Within HSE06 hybrid DFT, interstitial hydrogen next to a beryllium-for-gallium substitution in beta-gallium oxide (charge +1, spin 1/2, on the Ga site with 4 O at a mean 1.84 Å, about C1 symmetry, nucleus: Ga with 6 O at 1.91 to 2.11 Å, 2.11 Å from the atom with the most spin) (remark: the isotropic part lacks core polarization) is found to have an isotropic ⁶⁹Ga hyperfine coupling a of -34.3 MHz and an axial ⁶⁹Ga hyperfine coupling b (A∥ = a + 2b) of -0.38 MHz.

A manganese-for-gallium substitution next to a calcium-for-gallium substitution in hexagonal gallium nitride (charge 0, spin 3/2, about Cs symmetry, nucleus: Ga with 4 N at 1.93 to 1.95 Å, 3.23 Å from the atom with the most spin, mean of 2 alike) was studied in r²SCAN on HSE06 geometries (remark: the isotropic part lacks core polarization; in a test radical the isotropic part was over 25% off the all-electron value), where its isotropic ⁶⁹Ga hyperfine coupling a equals 23.8 MHz and its axial ⁶⁹Ga hyperfine coupling b (A∥ = a + 2b) equals 1.85 MHz.

A magnesium-for-indium substitution next to a gallium-for-indium substitution in bixbyite indium oxide in No. 206 (charge 0, spin 1/2, on the In site with 6 O at a mean 2.18 Å and the In site with 6 O at a mean 2.19 Å, about C1 symmetry, nucleus: Ga with 6 O at 2.00 to 2.15 Å, part of the defect, 2.15 Å from the atom with the most spin) was studied in HSE06 hybrid DFT (remark: a lower, rearranged state exists; the isotropic part lacks core polarization), where its isotropic ⁶⁹Ga hyperfine coupling a equals -45.5 MHz and its axial ⁶⁹Ga hyperfine coupling b (A∥ = a + 2b) equals -0.63 MHz.

A gallium-on-arsenic antisite defect next to a boron-for-gallium substitution in zincblende gallium arsenide (charge -1, spin 1/2, about Cs symmetry, nucleus: Ga with 1 B at 2.12 Å and 3 Ga at 2.43 to 2.54 Å, part of the defect and with the most spin) was studied in PBEsol on HSE06 geometries (remark: the isotropic part lacks core polarization), where its isotropic ⁶⁹Ga hyperfine coupling a equals 3.38 MHz and its axial ⁶⁹Ga hyperfine coupling b (A∥ = a + 2b) equals 55.0 MHz.